Computed values

## Cs2AuBr (Fm-3m)
vdW-DF-cx results
remark: doubtful
hole mass (harmonic mean over directions): 1.443 m_e

## SnZn₂SiP₄ (I4̄, tetragonal)
r2SCAN results
hole mass (harmonic mean over directions): 0.256 m_e

## Pb₂Ge₂SeTe₃ (R3̄m, rhombohedral)
r2SCAN+rVV10 results
hole mass (harmonic mean over directions): 0.066 m_e

## LiCaP (P-6m2)
mTASK results
hole mass (harmonic mean over directions): 0.820 m_e

## TaScSr₂O₆ (P4/mmm, tetragonal)
PBEsol results
remark: doubtful
hole mass (harmonic mean over directions): 0.762 m_e

## Ag₄C₂SO₅ (Pm, monoclinic)
HSEsol results
remark: doubtful
hole mass (harmonic mean over directions): 0.901 m_e

## ZnMnSr₂O₂Se₂ (Cm, monoclinic)
r2SCAN+rVV10 results
remark: doubtful
hole mass (harmonic mean over directions): 1.121 m_e

## ordered Al₂Se₁.₅S₁.₅ (P1, triclinic)
AM05 results
hole mass (harmonic mean over directions): 1.181 m_e
energy of mixing from Al2Se3 and Al2S3 in the Cc structure: 5.464 meV/atom